Computed values

When a Cl-on-O substitution in tetragonal zirconia is calculated with DD-RSH-CAM, the minimum Cl–Zr interatomic distance in charge state +1 is 2.43 Å, the Δr(Cl) from the lattice site, q = +1 is 0.06 Å, the minimum Cl–Zr interatomic distance in charge state -1 is 2.40 Å and the Δr(Cl) from the lattice site, q = -1 is 0.29 Å.